First-principles data

compound; symmetry; functional; remark; result
B1 Cu1 Se1 Te1; Cc, No. 9; DFT (PBEsol); -; "harmonic average of the effective mass of holes over crystal directions 0.223 m_e; isotropic shear modulus μ (Hill approximation) 47.87 GPa; VRH Young's modulus 121.7 GPa; isotropic Poisson ratio (VRH) 0.271; longitudinal acoustic velocity (polycrystalline average) 4.959 km/s"
Ca1 La1 N1 S1; R3m, No. 160; DFT (PBEsol); doubtful; harmonic average of the effective mass of holes over crystal directions 2.184 m_e
Lu5 O9 Y1; P3m1, No. 156; r2SCAN+rVV10; -; harmonic average of the effective mass of holes over crystal directions 1.058 m_e
Ba2HfSe4; I4/mmm; WC; -; harmonic average of the effective mass of holes over crystal directions 0.690 m_e
Ca1 S2 Se3 Sn4; Cm, No. 8; r2SCAN meta-GGA; doubtful; harmonic average of the effective mass of holes over crystal directions 0.270 m_e
K4 Li3 Na1 S2 Se2; Fmm2, No. 42; r2SCAN meta-GGA; doubtful; harmonic average of the effective mass of holes over crystal directions 1.280 m_e
Al4 Bi1 P2 Sb1; P-4m2, No. 115; MS0; doubtful; harmonic average of the effective mass of holes over crystal directions 0.302 m_e
BaZnSi2N4; I-4; r2SCAN meta-GGA; -; harmonic average of the effective mass of holes over crystal directions 1.409 m_e
Cs1 K1 Se4 Ta1 Tl1; I222, No. 23; r2SCAN meta-GGA; doubtful; harmonic average of the effective mass of holes over crystal directions 1.143 m_e
Ag1 B1 S1 Se1; I212121, No. 24; DFT (PBEsol); -; "harmonic average of the effective mass of holes over crystal directions 0.883 m_e; isotropic shear modulus μ (Hill approximation) 24.22 GPa; VRH Young's modulus 66.92 GPa; frequency of the highest optical mode at Γ in the computed cell 655.6 cm^-1; isotropic Poisson ratio (VRH) 0.381; longitudinal acoustic velocity (polycrystalline average) 4.746 km/s"
O6 Pb1 Sn1 Ti2; I4mm, No. 107; DFT (PBEsol); -; "harmonic average of the effective mass of holes over crystal directions 0.551 m_e; isotropic shear modulus μ (Hill approximation) 40.16 GPa; VRH Young's modulus 101.8 GPa; frequency of the highest optical mode at Γ in the computed cell 823.0 cm^-1; enthalpy of mixing ΔH_mix from the P4mm end members PbTiO3 and SnTiO3 -1.183 meV per atom; isotropic Poisson ratio (VRH) 0.267"
C8 Cs1 K1 N6; Cm, No. 8; AM05; doubtful; harmonic average of the effective mass of holes over crystal directions 7.594 m_e